formula; space group; theory; result
Br8Ge2KSb; P-1, No. 2; r2SCAN+rVV10; ΔHf -0.79 eV atom⁻¹
ClHHgO4; Pbcm, No. 57; r2SCAN+rVV10; "O 2p orbital occupancy per atom 4.8; centre of gravity of the occupied O 2p states with respect to the top of the valence band -3.09 eV"
Rh2Ta; C2/m, No. 12; r2SCAN meta-GGA; "Ta 5d orbital occupancy per atom 3.7; occupied Ta 5d band center relative to the Fermi level -3.34 eV; Rh 4d orbital occupancy per atom 8.2; occupied Rh 4d band center relative to the Fermi level -3.13 eV"
CoSiTa4; P4/mcc, No. 124; r2SCAN meta-GGA; "NN Co–Co separation 2.49 Å; NN Si–Si separation 2.49 Å; nearest-neighbour Ta–Co distance 2.57 Å"
AuCSc3; Imma, No. 74; r2SCAN meta-GGA; "nearest-neighbour Sc–C distance 2.26 Å; nearest-neighbour Sc–Au distance 2.75 Å"
FeO6Sr2U; P21/c, No. 14; r2SCAN+U; "elastic tensor component C44 56.2 GPa; elastic tensor component C55 47.0 GPa; elastic tensor component C66 40.3 GPa; elastic tensor component C15 13.5 GPa; elastic tensor component C25 2.2 GPa; elastic tensor component C35 6.0 GPa"
ordered LaGe0.5Si0.5; Amm2, No. 38; r2SCAN meta-GGA; ΔHf -0.86 eV atom⁻¹
HfNa2S6U2; C2/m, No. 12; r2SCAN meta-GGA; "plasma energy 0.38 eV; square root of the mean-square Fermi velocity 1.79 ×10⁵ m/s; product of electrical resistivity ρ and carrier mean free path λ 716 ×10⁻¹⁶ Ω m²; ωp,min 0.16 eV; ωp,max 0.47 eV; ρλ along the most favorable axis 472 ×10⁻¹⁶ Ω m²"
CuZr2; I4/mcm, No. 140; r2SCAN meta-GGA; "avg. Bader charge (Zr) 0.66 e; avg. Bader charge (Cu) -1.30 e"
Co3GeZr2; R-3m, No. 166; r2SCAN meta-GGA; "ratio of absorption cross-section to particle volume for a small sphere suspended in water at wavelengths of 400 to 700 nm 13 μm²/μm³; ratio of absorption cross-section to particle volume for a small sphere suspended in water at wavelengths of 700 to 1350 nm 4.3 μm²/μm³"
K4WO5; P-1; r2SCAN meta-GGA; computed minimum vertical band gap in the presence of SOC 3.97 eV
AgInSe3Zn; Cm, No. 8; GW (G0W0 from r2SCAN); "Z factor at the valence band edge 0.75; spectral weight of the quasiparticle peak at the CBM 0.78"
IrMnRhV; Pmmm, No. 47; r2SCAN meta-GGA; "nearest-neighbour Mn–Rh distance 2.64 Å; nearest-neighbour V–Ir distance 2.64 Å"
BaPtSr; P3m1, No. 156; r2SCAN+rVV10; "unscreened intraband plasma energy 2.43 eV; ħω of the lowest plasmon 6.26 eV; plasmonic quality factor −ε1/ε2 at 633 nm 0.47; fraction of incident sunlight absorbed by an opaque specimen 53 %; daylight transmittance of a 10 nm film 60 %; width of the photon-energy range with hyperbolic dispersion 0.00 eV"
MnCl3; P-1; HSE06 hybrid DFT; magnitude of the largest Mn magnetic moment within atomic spheres 3.70 μB
Fe3Hf2Zn; P63/mmc, No. 194; r2SCAN meta-GGA; "maximum spin moment within an atomic sphere 2.37 μB; energy by which the best altermagnetic configuration is favored over the best non-altermagnetic one -284 meV per magnetic atom"
Ag2F8FePb; P2/m, No. 10; HSE06 hybrid DFT; "computed minimum vertical gap between the valence and conduction bands 0.86 eV; computed band gap including spin-orbit coupling 0.76 eV"
AgCaIn3; P21/m, No. 11; r2SCAN meta-GGA; "Ag 4d orbital occupancy per atom 9.7; occupied Ag 4d band center relative to the Fermi level -5.50 eV; In 5s orbital occupancy per atom 1.3; occupied In 5s band center relative to the Fermi level -5.48 eV; In 5p orbital occupancy per atom 2.3; occupied In 5p band center relative to the Fermi level -2.89 eV"
GaSn3Y4; Pmm2, No. 25; r2SCAN meta-GGA; avg. Im ε_inter for λ from 800 to 2500 nm 19
Mg2MoO6Ta; P21/m, No. 11; HSE06 hybrid DFT; magnitude of the largest Mo magnetic moment within atomic spheres 1.67 μB
Cu2GaS3; Imm2, No. 44; r2SCAN meta-GGA; "interband contribution to ε2 at 3 eV 0.94; interband contribution to ε2 at 5 eV 6.2"
ZrCuGa5; P4/mmm; r2SCAN meta-GGA; "interband contribution to ε2 at 3 eV 19; interband contribution to ε2 at 5 eV 9.1"
P3Pd6Sr2; P-62m, No. 189; r2SCAN meta-GGA; ΔHf -0.82 eV atom⁻¹
Ca2InO6Pt; P21/c, No. 14; r2SCAN meta-GGA; "Pugh ratio (K/G) 2.50; speed of sound (longitudinal) 6.10 km s⁻¹; transverse sound velocity 3.12 km s⁻¹; average sound velocity 3.49 km s⁻¹; ΘD 451 K; minimal lattice thermal conductivity (k_min) 1.3 W m-1 K-1"